aqueous [VF5(OH)]⁻/[VF5(OH)]²⁻ couple / r2SCAN-D4/SMD//B3LYP-D4 with no outer waters and a literature proton hydration energy (remark: the same calculation in ωB97M-V/SMD missed its lab check; the method's mean absolute error on like measurements is 0.26 V) / standard electrode potential vs SHE 0.59 V
Ga-Zn-O in the amorphous phase (Ga:Zn at. ratio 5:1), Ga atom (bonded to 4 O; 3.73 Å from the defect) at an O vacancy with one H 2.0 Å away (charge -1; as H on metal; the missing O was bonded to 3 Ga; the metals nearest to the vacant site are Ga at 1.2 Å, Ga at 1.5 Å, Ga at 2.9 Å, Ga at 3.3 Å and Ga at 3.5 Å) / LAK on r2SCAN geometries (remark: such values missed their lab check; a learned potential made the glass; metals trap two of the electrons; includes a lasting rearrangement of the glass; the sign means little, as η is near 1) / C_Q (e²qQ/h) of ⁷¹Ga -8.2 MHz
In-Ga-Zn oxide (amorphous, 2:1:3 metal atomic ratio), In atom (bonded to 5 O; to 6 O without the defect; 2.34 Å from the defect) at an O vacancy (charge 0; the missing O was bonded to 2 In, 1 Ga and 1 Zn; nearest metals In at 2.3 Å, In at 2.4 Å, Zn at 2.5 Å, Ga at 3.0 Å and Zn at 3.2 Å) / HSE06 on r2SCAN geometries (remark: such values missed their lab check, which had only other elements; a learned potential made the glass) / ¹¹⁵In C_Q -269 MHz
Ga-Zn-O in the amorphous phase (Ga:Zn at. ratio 1:5), Zn atom (bonded to 5 O; 3.42 Å from the defect) at interstitial H (charge +1; as a hydroxyl; nearest metals Zn at 2.5 Å, Zn at 2.5 Å, Zn at 2.6 Å, Zn at 2.8 Å and Zn at 2.9 Å) / LAK on r2SCAN geometries (remark: such values missed their lab check; a learned potential made the glass; includes a lasting rearrangement of the glass; the sign means little, as η is near 1) / zinc-67 quadrupolar coupling C_Q -24.5 MHz
titanium disilicide (space group Cmcm), vacancy-mediated migration of Mn, on the Ti site, paired with a V_Ti, axes a < c < b / r²SCAN (remark: this method missed its lab check; an upper bound) / Q at fixed vacancy concentration 4.65 eV
CH3CCH(a) → CH2CCH(a) + H(a) on the Al-terminated (100) face of NiAl / optB88-vdW//rev-vdW-DF2 (remark: the same calculation in rev-vdW-DF2 missed its lab check) / Ea from the adsorbed reactant 1.18 eV / transition-state energy relative to the gas-phase reactant -1.77 eV
gas-phase dissociative ionization e⁻ + AlCl2(NEt2) → AlCl2 + NEt2⁺ (rearranged) + 2 e⁻ / CCSD(T)//ωB97X-D3(BJ) (remark: not checked against measurements) / thermochemical threshold Eth(0 K) 9.17 eV
Hf on Si's site near the interface of HfO2 on Si(001), 8.1 Å into the Si from interface 2, the lower (001) face of Si against HfO2, at a site bonded to 4 Si / HSE06 (remark: one site in one model) / total spin moment in charge state 0 0.00 μ_B / d_min of the Hf atom (bond to Si, q = 0) 2.529 Å / IAO charge of the Hf atom, charge state 0 0.64 e
aluminum (111) (clean starting surface, added chlorine coverage 10.9 nm⁻²), recoil ejection of AlCl2 from the surface, AlCl2 given 3.154 eV along the outward surface normal as one unit, bound by 2 Al-Cl bonds, Al 1.96 Å beneath the top atom, 0.83 nm² cell, T = 0 K, one MD run, leaving fragment counted as the kicked atoms and any ligands that stayed on them, without those that detached / r2SCAN molecular dynamics / force opposing the fragment's departure at 22.43 fs 2.18 eV/Å / force opposing the fragment's departure at 47.59 fs 2.62 eV/Å / force opposing the fragment's departure at 89.82 fs 0.60 eV/Å / force opposing the fragment's departure at 179.43 fs -0.21 eV/Å / force opposing the fragment's departure at 315.78 fs 0.16 eV/Å / force opposing the fragment's departure at 494.98 fs -0.41 eV/Å
three-coordinated Si bonded to one Ge, one O and one Si near the interface of HfO2/SiO2 on Si0.5Ge0.5(001) biaxially strained to Si, 0.4 Å into the Si0.5Ge0.5 from interface 4, the lower (001) face of Si0.5Ge0.5 against SiO2, total charge +1, reaction: Si-H → bare Si + H in a nearby bond / HSE06 (remark: one path at one site in one model; this method missed its lab check) / barrier height for the reverse reaction 0.88 eV
Ge DB with three Ge back bonds near the nitrided-GeO2/Ge(001) interface, 0.9 Å into the Ge from interface 1, total charge 0, reaction: Ge• + H2 → Ge-H + H / r2SCAN+rVV10 (remark: one path at one site in one model; an end point may not be fully relaxed; not checked against measurements) / reaction energy at infinite separation of reactants and products 1.60 eV
lanthanum-doped HfO2 in the polar Pca2_1 phase, La on 6.25% of cation sites with compensating V_O on 1.56% of O sites, film orientation (111), +3% biaxial strain, Hf30La2O63 simulation cell, one quasi-random structure / r2SCAN+rVV10 / average Born effective charge of La 4.25 e / average Born effective charge of Hf 5.18 e / average Born effective charge of O -2.60 e
WCl(a) → W(a) + Cl(a) step on a tetragonal WSi2(112) slab with Si termination and a pre-existing I adlayer of 4.8 atoms per nm², simulation cell of 1.24 nm² in the surface plane / optB88-vdW//rev-vdW-DF2 (remark: the same calculation in rev-vdW-DF2 missed its lab check on clean surfaces' barriers; the surface itself rearranges; the layer rearranges into a higher form than its reference, and a lower one may exist; the saddle has no imaginary mode on a rigid slab) / reverse barrier referenced to the products adsorbed separately 0.27 eV
anatase titanium(IV) oxide, substitutional Fe impurity at the Ti site (Fe_Ti), μ_tot(q = -1) = 5 μB, μ_tot(q = -2) = 4 μB / HSE06 (remark: such barriers missed their lab check, and real ones can be far lower) / classical electron capture barrier at charge -1 from the configuration coordinate diagram 0.14 eV
VN (space group P-6m2), dissolved In, rich limits set by the pure elements or spontaneous vacancies, ignoring other compounds / optB86b-vdW on r2SCAN geometries (remark: the same calculation in r2SCAN missed its lab check; a structure wasn't relaxed in its final electronic state; this route is in doubt) / activation energy for V-vacancy-mediated diffusion at equilibrium under V-rich conditions, referenced to the most stable site 6.63 eV / equilibrium Ea for N-vacancy-assisted diffusion from the ground-state site, V-rich 7.25 eV / equilibrium Ea for V-vacancy-assisted diffusion from the ground-state site, N-rich 3.90 eV / equilibrium activation energy for diffusion by the N vacancy mechanism, relative to its most stable site (N-rich limit) 15.46 eV
amorphous Al2O3 capped with amorphous ZrO2, Zr atom (bonded to 5 O at 2.00 to 2.13 Å; 2.4 Å from the defect's centre; 0.4 Å into the amorphous ZrO2 from the interface) at an O vacancy (charge 0; 2.0 Å into the amorphous Al2O3 from the interface) in a stack / r2SCAN ΔSCF on HSE06 geometries (remark: atoms' shifts narrowly missed their lab check; one small model of the interface) / EB − ⟨EB⟩ for Zr 3d (average taken inside the amorphous ZrO2 without the defect) -0.43 eV